DFT results

Compound & Symmetry & Case & Functional & Remark & Result \\
\hline
the gas-phase dissociation W(OH)2⁺ → W(OH)⁺ + OH & - & - & ωB97M-V//ωB97X-D3(BJ) & not checked against measurements & dissociation energy at 0 K 5.71 eV \\
Ti(NH2)F3* dissociation to Ti(NH2)F2* + F* on the TiN(100) surface exposing both N and Ti & - & - & r²SCAN+rVV10//rev-vdW-DF2 & this method puts whole depositions too far uphill & reaction energy (each species adsorbed separately) 1.29 eV \\
amorphous oxide of In and Zn in the atomic ratio 1:3 & - & Zn atom (neighbours O at 1.97, 1.98, 1.99 and 2.04 Å; H at 1.76 Å; nearest metal Zn at 2.77 Å; 1.76 Å from the defect) at interstitial H (charge 0; as H on metal; nearest metals Zn at 1.8 Å, Zn at 1.8 Å, Zn at 2.4 Å, Zn at 3.0 Å and Zn at 3.1 Å) & HSE06 on r²SCAN geometries & a learned potential made the glass; the structure isn't a minimum in HSE06; the isotropic part lacks core polarization; this form is never the stable one in HSE06 & isotropic ⁶⁷Zn hyperfine coupling -59.1 MHz; principal ⁶⁷Zn hyperfine value (smallest in size) -42.9 MHz; principal ⁶⁷Zn hyperfine value (middle in size) -60.8 MHz; principal ⁶⁷Zn hyperfine value (largest in size) -73.5 MHz \\
methylated amorphous SiO2 (a model of SiOCH), with 2.8 Si-CH3 and 1.4 OH per nm² & - & reaction OH* + MeSO3H → O3SMe* + H2O (MeSO3H = methanesulfonic acid), 1.45 nm² cell, gas at 10 Pa & transition-state theory on HSE06-D3(BJ)//r²SCAN+rVV10 & r2SCAN+rVV10 missed its lab check on sticking probabilities; a higher saddle may lie on the way; a lower path may exist; one patch of a glass that a learned potential made; the saddle covers only part of the step; the slab may have a lower form & Arrhenius activation energy of the reaction from the adsorbed state (250 °C) 1.05 eV; log10 of the rate constant of the reaction from the adsorbed state in s⁻¹ (250 °C) 2.2; log10 of the reverse rate constant in s⁻¹ (250 °C) 3.8; log10 of the reaction probability per collision (250 °C) -6.3 \\
amorphous oxide of indium, gallium and zinc, metal atomic ratio 4:2:3 & - & - & HSE06 hybrid DFT & a learned potential made the glass; this method's gaps are too narrow, to judge by measurements; larger cells give narrower gaps & theoretical gap with tail states 2.21 eV \\
two-atom system of uncharged B and Mn in free space & - & lowest electronic state found, classical scattering by the repulsive part of the potential, by centre-of-mass energy & scalar-relativistic CCSD(T) & not checked against measurements; less sure, as one determinant describes the pair poorly & momentum-transfer cross section (at 100 eV) 1.78 Å²; momentum-transfer cross section (at 300 eV) 0.997 Å²; momentum-transfer cross section (at 1000 eV) 0.429 Å²; momentum-transfer cross section (at 3000 eV) 0.171 Å² \\
TiN(001)/m-HfO2(010)/TiN(001) stack with 3.7 extra O atoms per nm² & - & Ti atom (bonded to 4 N at 1.96 to 2.12 Å and 1 O at 2.09 Å; 3.2 Å from the defect's centre; in the electrode's outer plane) at Al on N's site (2.4 Å into the monoclinic HfO2(010) from the electrode's outer plane) in a stack & r²SCAN ΔSCF & atoms' shifts narrowly missed their lab check; one small model of the interface; includes a wider rearrangement of the stack; atoms move off their sites & core-level Ti 2p3/2 binding energy (from the Fermi level, calibrated to one measured line) 455.26 eV; core-level Ti 2p binding-energy shift (relative to the mean line inside the electrode without the defect) 0.29 eV \\
Si & Fd-3m, no. 227 & ordered substitutional alloy with Te occupying 1/16 of the Si sites, neutral Si15Te cell of symmetry F-43m, in shear on (111) along [11-2], other stresses relaxed & DFT (PBEsol) & the structure may change to another form before the highest stress; past the peak, where the crystal may have given way & true shear stress (at 12.7% shear strain) 2.31 GPa \\
single adatom of Ru on Mo(110) with one quarter of its top-layer sites taken by Au & - & - & r²SCAN+rVV10 & not checked against measurements; the added element's arrangement is assumed & hopping diffusion barrier in the easiest direction 1.457 eV; barrier for exchange with a surface atom 0.799 eV \\
bulk solid ZrF4 & C2/c & etch reaction ZrF4(s) + 3 iPrOH(g) → ZrF(OiPr)3(g) + 3 HF(g) & RPBE//r²SCAN+rVV10 & only r2SCAN+rVV10 has a lab check's verdict & overall reaction energy per atom removed 1.94 eV \\
amorphous phase of InGaZnO4 (3 K/ps quench) & - & Ga atom (bonded to 4 O at 1.80 to 1.89 Å), defect-free, quenched sample 4 & r2SCAN meta-GGA & such values missed their lab check; a learned potential made the glass & quadrupole coupling C_Q of ⁷¹Ga -19.0 MHz; field-gradient asymmetry η 0.60 \\
amorphous oxide of Ga and Zn in the atomic ratio 1:2 & - & Zn atom (neighbours O at 1.94, 2.01, 2.03 and 2.08 Å; H at 1.73 Å; nearest metal Ga at 2.72 Å; 1.73 Å from the defect) at interstitial H (charge 0; as H on metal; nearest metals Zn at 1.7 Å, Zn at 1.9 Å, Zn at 2.9 Å, Zn at 3.0 Å and Ga at 3.1 Å) & HSE06 on r²SCAN geometries & a learned potential made the glass; the isotropic part lacks core polarization; this form is never the stable one in HSE06 & isotropic ⁶⁷Zn hyperfine coupling -62.4 MHz; principal ⁶⁷Zn hyperfine value (smallest in size) -49.8 MHz; principal ⁶⁷Zn hyperfine value (middle in size) -55.5 MHz; principal ⁶⁷Zn hyperfine value (largest in size) -82.1 MHz \\
fourth intermediate in the aqueous cleavage of the Si-N bond of SiH(NH2)2-NHSiH3 (a cluster model of hydrogen-rich nitride or polysilazane) by H3PO4 & - & 3 further explicit waters, etchant at 1 mol/L, associative path; at this point: adduct & B3LYP-D4/C-PCM & - & Si-N distance (bond to the leaving group) 1.986 Å \\
gaseous GeMe2(SiH3)⁻ & - & singlet, anion of: dimethyl(silyl)germanium & ωB97X-D3(BJ) & - & zero-point energy 2.603 eV \\
gaseous GeS & - & name: germanium monosulfide & PBE0-D3(BJ)//ωB97X-D3(BJ) & - & vertical ionization energy 10.17 eV \\
Au(fcc)/Ru(hcp) interface with (111)/(0001) orientation & - & listed from the bottom up, matched at 13:16 surface cells, strained by up to 1.4%, each crystal's close-packed rows turned from the last one's by 14° & r2SCAN meta-GGA & an idealized interface & interlayer spacing (between the lower Au and the upper Ru) 2.41 Å; shortest Au-Ru distance (between the lower Au and the upper Ru) 2.65 Å \\